DFT results

| crystal | case | functional | remark | binding energy to the surface (negative if bound) [eV] |
|---|---|---|---|---|
| RuO4 on H/Ru(10-15) at an H precoverage of 14.8 atoms/nm² | periodic surface cell of 1.35 square nanometres | r2SCAN+rVV10//rev-vdW-DF2 | the same calculation in rev-vdW-DF2 missed its lab check on clean surfaces; the layer rearranges into a higher form than its reference, and a lower one may exist; the layer has a lower arrangement that the search missed | -5.40 |